Computed values

compound	symmetry	method	result
trigonal Tl2GeF6	P-3m1	DFT (r2SCAN)	hole effective mass in the ab plane 1.7 m0; hole effective mass along c 6.5 m0
orthorhombic La2Ir3Ge5	Ibam	DFT (r2SCAN)	average La Bader charge 1.59 e; average Ir Bader charge -1.12 e; average Ge Bader charge 0.04 e
triclinic Li2PbNpCl8	P-1	r2SCAN+rVV10	Li–Cl nearest-neighbor distance 2.32 angstrom; Np–Cl nearest-neighbor distance 2.58 angstrom; Pb–Cl nearest-neighbor distance 2.83 angstrom
orthorhombic Sr8In2Al	Immm	DFT (r2SCAN)	interband imaginary permittivity ε″ at 0.5 eV 32; interband imaginary permittivity ε″ at 0.75 eV 29; interband imaginary permittivity ε″ at 1 eV 26; interband imaginary permittivity ε″ at 1.25 eV 26; interband imaginary permittivity ε″ at 1.5 eV 23; interband imaginary permittivity ε″ at 2 eV 12